First-principles data

| Compound | Space group | Functional | Result |
|---|---|---|---|
| C23H19N3S2 | C2 | r2SCAN+rVV10 | mean Bader charge (C) 0.10 e; mean Bader charge (H) 0.06 e; mean Bader charge (N) -1.23 e; mean Bader charge (S) 0.06 e |
| hexagonal Ta3Se4 | P6_3/m, hexagonal | r2SCAN | mean Bader charge (Ta) 1.27 e; mean Bader charge (Se) -0.96 e |